α-quartz SiO₂, sulfur–oxygen defect pair (S_O–Oᵢ), q = -2 by DFT-r2SCAN -> atoms-in-molecules (AIM) charge of one oxygen atom 4.4 Å from the defect's center -1.60 e, atoms-in-molecules (AIM) charge of one oxygen atom 4.6 Å from the defect's center -1.61 e, atoms-in-molecules (AIM) charge of one oxygen atom 5.7 Å from the defect's center -1.60 e
fluorinated m-HfO₂(-111) at a coverage of 18.3 F atoms nm⁻², O atom (bonded to H and C; donating an H bond to F) of intact adsorbed acetic acid, surface coverage 0.76 nm⁻² by r2SCAN on r2SCAN+rVV10 geometries (remark: the surface is metastable, as it has a lower form; a bond of the surface opens) -> Bader effective charge of oxygen in the ground state -1.21 e, Bader charge of O with the core hole (hole charge included) -0.71 e, adsorbate Bader electron gain in the core-hole state (overstates charge transfer) 0.13